CsV₂S₂O (No. 123)
functional: PBEsol
bulk modulus: 65 GPa